First-principles data

With LAK on r2SCAN geometries, we obtain for an H atom (of a hydroxyl; nearest O at 0.986 and 1.74 Å; its O has Ga at 2.00 Å (which has 3 O), Zn at 2.07 Å (5 O), Zn at 2.23 Å (4 O)) at interstitial H (charge -1; as a hydroxyl; nearest metals Zn at 2.4 Å, Ga at 2.4 Å, Ga at 2.4 Å, Zn at 2.5 Å and Ga at 2.6 Å) in amorphous Ga-Zn-O with Ga:Zn = 2:1 (remark: such values missed their lab check, which had only other elements; a learned potential made the glass; metals trap two of the electrons; includes a lasting rearrangement of the glass) a ²H quadrupolar coupling constant (C_Q) of 0.223 MHz and an EFG asymmetry parameter η of 0.10.
With HSE06 on r2SCAN geometries, we obtain for an H atom (neighbours Ga at 1.65 Å (which has 3 O), Zn at 2.05 Å (3 O), Zn at 2.11 Å (3 O); nearest O at 2.82 and 2.90 Å) at an O vacancy holding two H (charge +2; as one H on metal and a hydroxyl; the missing O was bonded to 1 Ga and 2 Zn; nearest metals Ga at 1.7 Å, Zn at 2.1 Å, Zn at 2.1 Å, Zn at 2.9 Å and Zn at 3.8 Å) in amorphous Ga-Zn-O with Ga:Zn = 1:1 (remark: such values missed their lab check, which had only other elements; a learned potential made the glass) a ²H quadrupolar coupling constant (C_Q) of 0.057 MHz and an EFG asymmetry parameter η of 0.52.
Calculations on an H atom (neighbours Zn at 1.70 Å (which has 3 O), In at 1.90 Å (5 O), In at 2.26 Å (5 O); nearest O at 2.35 and 2.39 Å) at interstitial H (charge -1; as H on metal; nearest metals Zn at 1.7 Å, In at 1.9 Å, In at 2.3 Å, In at 3.1 Å and In at 3.4 Å) in amorphous In-Zn-O with In:Zn = 5:1 with DFT (r2SCAN) (remark: such values missed their lab check, which had only other elements; a learned potential made the glass; usually not the lowest form at this charge) yield a ²H quadrupolar coupling constant (C_Q) of -0.045 MHz and an EFG asymmetry parameter η of 0.82.
Calculations on an H atom (neighbours Zn at 1.67 Å (which has 3 O), In at 2.04 Å (5 O); nearest O at 2.61 and 2.73 Å) at an O vacancy holding one H (charge -1; as H on metal; the missing O was bonded to 3 In and 1 Zn; nearest metals In at 2.2 Å, In at 2.2 Å, Zn at 2.3 Å, In at 2.3 Å and In at 3.1 Å) in amorphous In-Zn-O with In:Zn = 1:2 with DFT (r2SCAN) (remark: such values missed their lab check, which had only other elements; a learned potential made the glass; it may ionize in a larger cell; metals trap two of the electrons, and in HSE06 such forms are almost never as stable as charge +1) yield a ²H quadrupolar coupling constant (C_Q) of 0.060 MHz and an EFG asymmetry parameter η of 0.17.
With DFT (r2SCAN), we obtain for an H atom (neighbours Ga at 1.77 Å (which has 4 O), In at 1.88 Å (5 O); nearest O at 2.21 and 2.34 Å) at interstitial H (charge -1; as H on metal; nearest metals Ga at 1.8 Å, In at 1.9 Å, Ga at 2.5 Å, Ga at 2.9 Å and Ga at 3.1 Å) in amorphous In-Ga-O with In:Ga = 2:1 (remark: such values missed their lab check, which had only other elements; a learned potential made the glass; usually not the lowest form at this charge; the sign means little, as η is near 1) a ²H quadrupolar coupling constant (C_Q) of 0.037 MHz and an EFG asymmetry parameter η of 0.99.
With LAK on r2SCAN geometries, we obtain for an H atom (neighbours Zn at 1.74 Å (which has 3 O), In at 2.27 Å (5 O); nearest O at 2.75 and 2.96 Å) at an O vacancy holding one H (charge -1; as H on metal; the missing O was bonded to 1 In and 3 Zn; nearest metals Zn at 1.9 Å, Zn at 2.0 Å, Zn at 2.1 Å, In at 2.6 Å and Zn at 3.1 Å) in amorphous In-Zn oxide (In:Zn = 1:5) (remark: such values missed their lab check, which had only other elements; a learned potential made the glass; metals trap two of the electrons, and in HSE06 such forms are almost never as stable as charge +1) a ²H quadrupolar coupling constant (C_Q) of 0.035 MHz and an EFG asymmetry parameter η of 0.23.
Calculations on an H atom (of a hydroxyl; nearest O at 1.011 and 1.53 Å; its O has Ga at 1.88 Å (which has 4 O), Ga at 1.95 Å (5 O)) at interstitial H (charge +1; as a hydroxyl; nearest metals Ga at 2.3 Å, Ga at 2.5 Å, Ga at 2.5 Å, Ga at 2.9 Å and Zn at 3.0 Å) in a-In–Ga–Zn–O with cation ratio In:Ga:Zn = 2:3:1 with HSE06 on r2SCAN geometries (remark: such values missed their lab check, which had only other elements; a learned potential made the glass; includes a lasting rearrangement of the glass) yield a ²H quadrupolar coupling constant (C_Q) of 0.167 MHz and an EFG asymmetry parameter η of 0.15.
With LAK on r2SCAN geometries, we obtain for an H atom (of a hydroxyl; nearest O at 1.001 and 1.66 Å; its O has Ga at 1.87 Å (which has 4 O), Zn at 2.00 Å (4 O)) at interstitial H (charge -1; as a hydroxyl; nearest metals Ga at 2.5 Å, Zn at 2.5 Å, In at 3.0 Å, In at 3.0 Å and Ga at 3.0 Å) in a-In–Ga–Zn–O with cation ratio In:Ga:Zn = 1:3:6 (remark: such values missed their lab check, which had only other elements; a learned potential made the glass; it may ionize in a larger cell; metals trap two of the electrons, and in HSE06 such forms are almost never as stable as charge +1) a ²H quadrupolar coupling constant (C_Q) of 0.191 MHz and an EFG asymmetry parameter η of 0.06.
Calculations on an H atom (of a hydroxyl; nearest O at 0.990 and 1.75 Å; its O has Ga at 1.87 Å (which has 4 O), Ga at 1.94 Å (5 O)) at interstitial H (charge +1; as a hydroxyl; nearest metals Zn at 2.3 Å, Ga at 2.4 Å, Zn at 2.5 Å, Ga at 2.6 Å and Zn at 3.1 Å) in amorphous In-Ga-Zn oxide (In:Ga:Zn = 1:1:4) with DFT (r2SCAN) (remark: such values missed their lab check, which had only other elements; a learned potential made the glass; includes a lasting rearrangement of the glass) yield a ²H quadrupolar coupling constant (C_Q) of 0.214 MHz and an EFG asymmetry parameter η of 0.08.
With HSE06 on r2SCAN geometries, we obtain for an H atom (neighbours Zn at 1.62 Å (which has 3 O), Zn at 1.67 Å (3 O); nearest O at 2.72 and 2.77 Å) at interstitial H (charge -1; as H on metal; nearest metals Zn at 1.6 Å, Zn at 1.7 Å, In at 2.9 Å, In at 3.3 Å and Zn at 3.6 Å) in amorphous In-Zn oxide (In:Zn = 2:1) (remark: such values missed their lab check, which had only other elements; a learned potential made the glass; usually not the lowest form at this charge; includes a lasting rearrangement of the glass; the sign means little, as η is near 1) a ²H quadrupolar coupling constant (C_Q) of 0.051 MHz and an EFG asymmetry parameter η of 0.91.
With HSE06 on r2SCAN geometries, we obtain for an H atom (of a hydroxyl; nearest O at 1.014 and 1.61 Å; its O has Zn at 2.05 Å (which has 5 O), Zn at 2.09 Å (5 O), In at 2.27 Å (6 O)) at interstitial H (charge -1; as a hydroxyl; nearest metals Zn at 2.2 Å, In at 2.4 Å, In at 2.6 Å, Zn at 2.7 Å and Zn at 2.8 Å) in a-In–Ga–Zn–O with cation ratio In:Ga:Zn = 2:1:3 (remark: such values missed their lab check, which had only other elements; a learned potential made the glass; it may ionize in a larger cell; metals trap two of the electrons, and in HSE06 such forms are almost never as stable as charge +1) a ²H quadrupolar coupling constant (C_Q) of 0.158 MHz and an EFG asymmetry parameter η of 0.09.
With LAK on r2SCAN geometries, we obtain for an H atom (of a hydroxyl; nearest O at 0.981 and 1.87 Å; its O has Zn at 2.00 Å (which has 4 O), Zn at 2.05 Å (4 O), Zn at 2.34 Å (5 O)) at interstitial H (charge +1; as a hydroxyl; nearest metals Zn at 2.3 Å, Zn at 2.4 Å, Ga at 2.6 Å, Zn at 2.7 Å and Zn at 3.1 Å) in amorphous Ga-Zn oxide (Ga:Zn = 1:2) (remark: such values missed their lab check, which had only other elements; a learned potential made the glass; includes a lasting rearrangement of the glass) a ²H quadrupolar coupling constant (C_Q) of 0.245 MHz and an EFG asymmetry parameter η of 0.03.
Calculations on an H atom (of a hydroxyl; nearest O at 0.970 and 2.17 Å; its O has In at 2.17 Å (which has 5 O), In at 2.28 Å (6 O)) at interstitial H (charge -1; as a hydroxyl; nearest metals In at 2.6 Å, Ga at 2.7 Å, In at 2.8 Å, Ga at 2.8 Å and In at 2.8 Å) in a-In–Ga–Zn–O with cation ratio In:Ga:Zn = 2:2:1 with HSE06 on r2SCAN geometries (remark: such values missed their lab check, which had only other elements; a learned potential made the glass; metals trap two of the electrons, and in HSE06 such forms are almost never as stable as charge +1; includes a lasting rearrangement of the glass) yield a ²H quadrupolar coupling constant (C_Q) of 0.287 MHz and an EFG asymmetry parameter η of 0.06.
With HSE06 on r2SCAN geometries, we obtain for an H atom (neighbours In at 1.89 Å (which has 5 O), In at 2.13 Å (4 O); nearest O at 2.49 and 2.53 Å; H at 1.60 Å) at two interstitial H from a split H2 (charge 0; as one H on metal and a hydroxyl; the metals nearest to either H are In at 1.9 Å, In at 2.1 Å, In at 2.6 Å, In at 2.6 Å and In at 3.1 Å) in In2O3 in the amorphous state (remark: such values missed their lab check, which had only other elements; a learned potential made the glass; includes a lasting rearrangement of the glass; the sign means little, as η is near 1) a ²H quadrupolar coupling constant (C_Q) of -0.030 MHz and an EFG asymmetry parameter η of 0.94.
With HSE06 on r2SCAN geometries, we obtain for an H atom (neighbours Zn at 1.64 Å (which has 3 O), In at 2.07 Å (4 O); nearest O at 2.56 and 2.57 Å) at interstitial H (charge -1; as H on metal; nearest metals Zn at 1.6 Å, In at 2.1 Å, In at 2.6 Å, In at 3.0 Å and In at 3.4 Å) in a-In–Ga–Zn–O with cation ratio In:Ga:Zn = 2:1:2 (remark: such values missed their lab check, which had only other elements; a learned potential made the glass; usually not the lowest form at this charge) a ²H quadrupolar coupling constant (C_Q) of 0.040 MHz and an EFG asymmetry parameter η of 0.72.
With DFT (r2SCAN), we obtain for an H atom (neighbours In at 1.86 Å (which has 5 O), In at 1.89 Å (5 O); nearest O at 2.33 and 2.45 Å) at an O vacancy with one H 4.1 Å away (charge -1; as H on metal; the missing O was bonded to 3 In and 1 Ga; the metals nearest to the vacant site are In at 1.6 Å, In at 1.7 Å, In at 2.5 Å, In at 3.3 Å and In at 3.4 Å) in a-In–Ga–Zn–O with cation ratio In:Ga:Zn = 4:1:1 (remark: such values missed their lab check, which had only other elements; a learned potential made the glass; it may ionize in a larger cell; metals trap two of the electrons, and in HSE06 such forms are almost never as stable as charge +1) a ²H quadrupolar coupling constant (C_Q) of 0.051 MHz and an EFG asymmetry parameter η of 0.57.